Formula & Symmetry & Case & Functional & Remark & Result \\
\hline
antipolar orthorhombic (Pbca) HfO2 with Si on 6.25% of cation sites and uncompensated O vacancies on 1.56% of O sites & - & cell and ions relaxed to zero stress, single Hf30Si2O63 SQS cell & HSE06 on r²SCAN+rVV10 geometries & not checked against measurements & highest occupied state relative to that of the ferroelectric Pca2_1 phase (anion alignment) -1.17 eV; CBM relative to the polar Pca21 phase's CBM, anion-aligned -0.30 eV \\
LaPdCd & P-62m & geometry optimized at the r²SCAN level & LAK & - & resistivity–mean free path product for transport along a, constant-λ approximation 24.9 ×10⁻¹⁶ Ω m²; c-axis ρ₀λ figure of merit in the constant-mean-free-path approximation 12.2 ×10⁻¹⁶ Ω m²; ρλ product (constant mean free path, from the direction-averaged conductivity) 18.5 ×10⁻¹⁶ Ω m² \\
a free-standing (100) film of 8 cation layers cut from tetragonal (P42/nmc) Hf0.5Zr0.5O2 & - & indexed on a 3.6 × 3.6 × 5.2 Å cell, Hf and Zr in alternate planes, with 1 × (O replaced by 2 F) on each face per 37 Å² cell & LDA on r²SCAN+rVV10 geometries & not checked against measurements; it may have no barrier to the lower form; only metastable & surface formation energy (mean of both faces, relative to the crystal and free HF and H2O at 0 K) 0.41 J m-2; E_form referenced to monoclinic P21/c bulk and free molecular HF and H2O at 0 K 203.7 meV per cation; absolute difference in E_vac between the top and bottom surfaces 0.00 eV \\
Ga-Zn-O in the amorphous phase (Ga:Zn at. ratio 1:5) & - & Zn atom (neighbours O at 1.93, 1.94 and 2.04 Å; nearest metal Zn at 2.71 Å; 1.97 Å from the defect) at an O vacancy (charge +1; the missing O was bonded to 4 Zn; nearest metals Zn at 1.8 Å, Zn at 2.0 Å, Zn at 2.2 Å, Zn at 2.7 Å and Zn at 3.6 Å) & r2SCAN & not checked against measurements; a learned potential made the glass; the isotropic part lacks core polarization; this form is never the stable one in HSE06 & isotropic ⁶⁷Zn hyperfine coupling constant 180 MHz; ⁶⁷Zn hyperfine principal value (smallest in magnitude) 170 MHz; principal value of A(⁶⁷Zn) with the second-largest magnitude 173 MHz; largest-magnitude principal component of the zinc-67 hyperfine interaction 199 MHz \\
amorphous-phase InGaZnO4 & - & O atom (bonded to 1 In, 1 Ga and 1 Zn at 1.79 to 2.07 Å), no defects, quench #1 & r2SCAN & such values missed their lab check; a learned potential made the glass & electric quadrupole coupling constant C_Q of the O-17 nucleus 5.27 MHz; quadrupolar asymmetry parameter ηQ 0.86 \\
Al & Fm-3m & under a constant hydrostatic pressure of 8 GPa, in tension along [111], other stresses relaxed, stress and strain counted from the hydrostatic state & r2SCAN & not checked against measurements; approximate; only a few wavevectors were tested & σ_true at first loss of stability (by phonon softening) 18.0 GPa; tensile engineering strain at first instability 17.5 % \\
gas-phase electron–ScFCl2 collision process yielding the ScFCl⁺ fragment ion, a neutral Cl atom and 2 free electrons & - & - & PBE0-D3(BJ)//ωB97X-D3(BJ) & not checked against measurements & thermochemical threshold at 0 K 12.22 eV \\
zircon-type ZrSiO4 & - & W at an interstitial site (W_i) & HSE06 & a lower state may be missing; this method missed its lab check on levels & photoluminescence linewidth at room temperature for recombination of a conduction-band electron with the defect in charge state +3 0.65 eV \\
reaction ScBr2(NH2)(g) + e⁻ → ScBr(NH2)⁻(g) + Br(g) & - & - & r²SCAN-D4//ωB97X-D3(BJ) & not checked against measurements & thermochemical threshold at 0 K 3.99 eV \\
interstitial H near the interfaces of the Si(001)/SiO2/HfO2 stack & - & 6.5 Å into the Si from interface 1, the upper (001) face of Si against SiO2, bonded to 2 Si at charge +1, bonded to 1 Si at charge -1 & r2SCAN & one site in one model; a metastable level in HSE06; the same calculation in HSE06 missed its lab check & trap energy ET − EV for the 0/-1 transition, referenced to the Si valence band 0.53 eV \\
clean monoclinic HfO2(-111) surface & - & S atom (bonded to 2 H, and to Hf of the surface; donating an H bond to O) of intact adsorbed H2S, surface coverage 0.76 nm⁻² & r²SCAN ΔSCF on r²SCAN+rVV10 geometries & not checked against measurements; at best metastable, as a reacted form is lower & S 2p3/2 chemical shift referenced to the sulfur atom bonded to 2 H in the free H2S molecule -1.37 eV; ΔBE_initial(S 2p3/2) vs. S bonded to 2 H in H2S(g) 0.61 eV; screening term in ΔEB(S 2p3/2) relative to S bound to 2 H in H2S(g) -1.98 eV \\
As–Hg pair (neutral atoms, isolated) & - & lowest-energy spin-unrestricted solution found & scalar-relativistic PBE0 & unlike r2SCAN's & number of spin-up minus spin-down electrons with the atoms 0.35 Å apart 3; number of spin-up minus spin-down electrons with the atoms 2.2 Å apart 1 \\
wurtzite-type AlN with calcium substituted on 8.33% and vanadium on 4.17% of the cation sites & - & cell and ions relaxed to zero stress, single Al42Ca4V2N48 SQS cell & r²SCAN+rVV10 & - & N effective coordination number 3.7; average bond distance of N to its bonded neighbors 1.895 angstrom \\
aqueous conversion of [GaCl2(OH)(H2O)2] (trigonal bipyramidal, singlet) to [GaCl2(OH)(H2O)3] (octahedral, singlet) & - & balancing H2O in the liquid state & ωB97M-V/SMD//B3LYP-D4 with 12 explicit outer waters and a learned potential's vibrations & not checked against measurements; unsure by about 10 kJ/mol & standard Gibbs energy change at 25 °C 1.0 kJ mol⁻¹ \\
the reaction AlH2(acac)* → AlH2* + acac* on Al/Sc-terminated Al3Sc(111) & - & acac: acetylacetonate & RPBE//rev-vdW-DF2 & the reactant is unbound in this method, so this means little & intrinsic activation energy of the surface step, from the adsorbed reactant 0.29 eV \\
gaseous Mo(allyl)(CO)⁺ & - & quintet, cation of: (allyl)(carbonyl)molybdenum & ωB97X-D3(BJ) & a ground state's spin is unsure & Hirshfeld charge of the molybdenum atom 0.70 e; q_Hirshfeld(allyl) 0.14 e; sum of Hirshfeld atomic charges over the CO ligand 0.16 e; Hirshfeld spin population on the Mo atom 3.57; Hirshfeld spin population on the allyl ligand 0.19; integrated spin density on the CO ligand (Hirshfeld partitioning) 0.24 \\